Computed values

compound; system; method; remark; standard deviation over sites of the formation energy at the VBM, charge +2 [eV]
self-trapped holes (a peroxide at charge +2) in amorphous InGaZnO4 (cooled at 270 K/ps); Fermi level at the conduction band minimum, against the perfect film; HSE06 (relaxed in HSE06); "a learned potential made the glass; not checked against measurements, and a related check on crystals missed"; 0.38